Simulation summary

[r²SCAN+rVV10] PdAuTe2 in P4/mmm: net moment = 0.00 μB/atom
[r²SCAN+rVV10] KBaSb in P6_3/mmc: net moment = 0.00 μB/atom
[r2SCAN] La6O8(O2) in P-1: net moment = 0.00 μB/atom
[r²SCAN+rVV10] Zn4SiTe6 in P-421m: net moment = 0.00 μB/atom
[r²SCAN+rVV10] CsRh2B2 in I4/mmm: net moment = 0.00 μB/atom
[r²SCAN+rVV10] CsSi2(NH)(NH2)N2 in P2_1: net moment = 0.00 μB/atom
[r2SCAN] K2NiF4-type Rb2ZnF4: net moment = 0.00 μB/atom
[r²SCAN+rVV10] Sr3Ga2O5I2 in I4/mmm: net moment = 0.00 μB/atom